## Ac2Fe3Si4 [Cmcm]
DFT-r2SCAN results
E_form: -0.42 eV per atom

## ScNbO4 [P21212]
DFT-r2SCAN results
E_form: -3.31 eV per atom

## BiZn2RhO5 [Cm]
r2SCAN+rVV10 results
E_form: -1.35 eV per atom

## SnMoO3 [Pc]
r2SCAN+rVV10 results
E_form: -1.85 eV per atom

## Be₂B₆O₁₁ [P1̄]
DFT-r2SCAN results
E_form: -2.63 eV per atom

## MgAl2B28 [P1]
DFT-r2SCAN results
E_form: -0.11 eV per atom

## MoGaSi₂ [P4₂/mnm]
DFT-r2SCAN results
E_form: -0.02 eV per atom

## Cs₂Ga₆Ge₃Te₁₄ [P3̄m1]
r2SCAN+rVV10 results
E_form: -0.50 eV per atom

## Li₂Ti₂VN₅ [P1̄]
DFT-r2SCAN results
E_form: -1.35 eV per atom

## LiMgNbO4 [P4122]
DFT-r2SCAN results
E_form: -2.84 eV per atom

## MgTi₂Se₄ [Fd3̄m]
DFT-r2SCAN results
E_form: -1.34 eV per atom

## SrGaSn₅ [Cm]
DFT-PBEsol results
E_form: -0.21 eV per atom